{"formula": "thermal ALD of Al3Ta on Al-terminated Al3Ta(110) from TaBr5, then AlH3(N(CH3)3)", "case": "doses: 10 Pa for 2 s then 100 Pa for 10 s, with 5 s purges", "xc": "a mean-field microkinetic model on r2SCAN+rVV10//rev-vdW-DF2 (worse than guessing on published processes)", "remark": "this model missed its lab check; some by-products' volatility is assumed; saturation is unsure, as dense layers rebuild the surface; no growth of Al3Ta; that may be false, as this functional puts deposition too far uphill; not yet steady", "net Al loading per cycle at T = 100 °C [atoms/nm²]": 0.017, "net Ta loading per cycle at T = 100 °C [atoms/nm²]": 0.039}
{"formula": "moly disilicide (MoSi2)", "sg": "I4/mmm", "case": "freestanding 1.13 nm thick membrane with (110) surface orientation, made, 5 monolayers, 300 K, transport along [1-10]", "xc": "PBEsol on rescaled r2SCAN geometries", "remark": "not checked against measurements", "ballistic conductance per width G/W at -0.2 eV relative to the Fermi level [G₀/nm]": 4.60, "ballistic conductance per width G/W at -0.1 eV relative to the Fermi level [G₀/nm]": 5.37, "ballistic conductance per width G/W at +0.1 eV relative to the Fermi level [G₀/nm]": 7.62, "ballistic conductance per width G/W at +0.2 eV relative to the Fermi level [G₀/nm]": 8.61}
{"formula": "hydroxylated monoclinic ZrO2(-111), with 4.5 bridging OH per nm²", "case": "etch step *Zr + *OH + HBr(g) → *Zr-Br + H2O(g) (HBr turning OH into H2O), 1.33 nm² cell", "xc": "ωB97M-V//r2SCAN+rVV10", "remark": "not checked against measurements", "reaction energy at infinite separation of both reactants and products [eV]": -0.79}
{"formula": "Cu2Al3", "sg": "P-3m1", "case": "Al on Cu's site", "xc": "RPBE + defect scattering theory", "remark": "not checked against measurements", "average residual resistivity per at.% over crystal directions, dilute limit [μΩ cm per at.%]": 4.30}